PBEsol on HSE06 geometries run on Ga1 P1, Nb-for-Ga substitution, charge +1, spin 1/2, about D2d symmetry, nucleus: P with 4 Ga at 2.35 to 2.36 Å, 5.96 Å from the atom with the most spin, mean of 8 alike (remark: the isotropic part lacks core polarization; in a test radical the isotropic part was over 25% off the all-electron value) finished: isotropic ³¹P hyperfine coupling a = 7.86 MHz, axial ³¹P hyperfine coupling b (A∥ = a + 2b) = 1.20 MHz